Computed values

bare Cu(111) versus β-Si3N4(0001) with 6.0 OH and 6.0 NH per nm², initial uptake of HfI4 with no inhibitor, precursor at 10 Pa by transition-state theory on r2SCAN+rVV10 (no better than guessing on published processes) (remark: this method missed its lab check on sticking probabilities; first steps on ideal surfaces, not a film's selectivity; the slab has a lower form; this approach missed its lab check on selectivity; uptake on Cu(111) may be too high; uptake on hydroxylated Si3N4 may be too low) → decimal log of the ratio of uptake rates on Cu(111) and on OH-terminated Si<sub>3</sub>N<sub>4</sub> at 250 °C 5.6, decimal log of the ratio of uptake rates on Cu(111) and on OH-terminated Si<sub>3</sub>N<sub>4</sub> at 350 °C 5.5